[HSE06] trigonal C1 La2 [P3̄m1]: calculated VBM–CBM gap = 0.0 eV
[PET-OMat-S+D3(BJ) (machine-learned potential)] SiP [P-3m1], -0.5% biaxial strain in the (0001) plane: E(ε) − E(0) = 0.521 meV per atom, avg. in-plane stress (+ = tension) = -0.913 GPa
[PBEsol] hexagonal As1 Ca1 Li1 [P6̄m2]: mean atomic volume = 21 Å^3/atom
[HSE06] orthorhombic Ca2 Co1 Ni1 P4 Pd2 [C222]: calculated VBM–CBM gap = 0.0 eV
[TPSS] L10 PdCu: density of states N(E) averaged over approximately E_F ± 0.2 eV = 0.931 states/eV per atom, Fermi-surface average of v_F = 3.115 10⁵ m/s
[HISS] trigonal O6 Pb1 Ru1 Te1 [P312], +1% isotropic strain within the (0001) plane: magnetization M = 0.2 μB/atom
[PBEsol] tetragonal Cd1 Hg4 S5 [I4̄m2]: C44 = 24.52 GPa, ν_H = 0.378, polycrystalline longitudinal sound velocity = 3.402 km/s, S-wave velocity of the polycrystalline material = 1.506 km/s, Debye temperature (elastic) = 172.5 K
[HSE06] tetragonal Ga1 N1 Sr1 [P4/nmm], -3% uniaxial deformation along [100], cell otherwise fixed: calculated VBM–CBM gap = 0.0 eV
[r2SCAN] BVO4 [I41/amd]: C13 = 180.2 GPa, C33 = 676.4 GPa, C44 = 190.4 GPa, ν_H = 0.235, polycrystalline longitudinal sound velocity = 10.93 km/s, S-wave velocity of the polycrystalline material = 6.432 km/s
[LDA] trigonal Hf1 Se2 Te2 W1 [P3m1], cell parameters taken from VWSe₂Te₂: density of states N(E) averaged over approximately E_F ± 0.2 eV = 0.415 states/eV per atom
[HSE06+D3(BJ)] rhombohedral Ag2 Br6 Te1 [R3̄], cell parameters taken from Ag₂TeCl₆: lowest ω_opt(Γ) (< 0 if imaginary) = 27.54 cm^-1
[SevenNet-0 (machine-learned potential)] monoclinic Cu2 Na2 S4 Zr1 [C2/m]: mean atomic volume = 19 Å^3/atom
[LDA] orthorhombic Be3 C8 Mg1 [Immm]: conduction-band effective mass = 0.36 m0
[PBEsol] tetragonal B2 N1 P1 [I4̄2d]: S-wave velocity of the polycrystalline material = 8.321 km/s, Debye temperature (elastic) = 1333 K
[PBEsol] monoclinic Hg1 Pb2 Se4 Sn1 [P2/m]: enthalpy of formation = -0.4 eV/atom
[PBEsol] monoclinic Pb6 S3 Se2 Te1 [C2/m]: enthalpy of formation = -0.5 eV/atom